Computed values

* monoclinic Sr2CaSnTe4 (P2/m), (111) surface, top layer Sr2CaSnTe4, then Sr2CaSnTe4, from the bulk band edges: r2SCAN+rVV10 ionization energy 4.46 eV
* monoclinic Mn(SO4)2 (C2/m), (100) surface, top layer O, then S, O and 2 O, from the bulk band edges: HSE ionization energy 10.59 eV
* tetragonal Pb9O4Br10 (P4/n), (100) surface, top layer Pb, then 2 Br, from the bulk band edges: HSE ionization energy 6.42 eV
* tetragonal CuBe2GaS4 (I-42m), (102) surface, top layer 2 S, then CuBe2GaS2, from the bulk band edges: r²SCAN ionization energy 5.66 eV
* Ba2CaIn2P4 (C2/m), (010) surface, ending in Ba2CaIn2P4 over Ba2CaIn2P4, from the bulk band edges: r2SCAN+rVV10 ionization energy 3.68 eV
* double perovskite Sr2DyRuO6, (010) surface, top layer O, then O and Sr, from the bulk band edges: r²SCAN (remark: 4f levels left out) ionization energy 5.56 eV
* tetragonal Cu4CdZnSn2S8 (P-42m), (102) surface, top layer a half layer of S, then Cu2ZnSnS2, from the bulk band edges: r²SCAN ionization energy 5.44 eV
* orthorhombic Ba6Mn5O16 (Cmce), (001) surface, top layer a half layer of O, then Mn, from the bulk band edges: r2SCAN+U ionization energy 5.83 eV